{"compound": "Si-I", "system": "nitrogen interstitial defect (N_i), in the lowest-lying minimum on its diffusion path", "method": "HSE", "remark": "the same calculation in r2SCAN missed its lab check", "minimum principal component of the elastic dipole tensor, charge state -1, Fermi level at the valence band maximum (positive for expansion) [eV]": 0.5, "intermediate principal value of the elastic dipole tensor (positive = expansive) for charge state -1, Fermi level at the VBM [eV]": 0.6, "highest principal component of the elastic dipole tensor, P_max (charge state -1, Fermi level at the valence band maximum, positive for expansion of the host) [eV]": 17.6}
{"compound": "gaseous Mo(PH3)", "system": "name: (phosphine)molybdenum", "method": "binary-encounter-Bethe (BEB) theory on Hartree-Fock orbitals with an ωB97M-V threshold", "remark": "not checked against measurements; Hartree-Fock's electronic state may differ from DFT's; a species has a lower, rearranged form", "total electron-impact ionization cross section at 8 eV [Å²]": 1.25, "total electron-impact ionization cross section at 10 eV [Å²]": 2.30, "total electron-impact ionization cross section at 12 eV [Å²]": 3.47, "total electron-impact ionization cross section at 15 eV [Å²]": 5.07, "total electron-impact ionization cross section at 20 eV [Å²]": 7.48, "total electron-impact ionization cross section at 30 eV [Å²]": 10.1}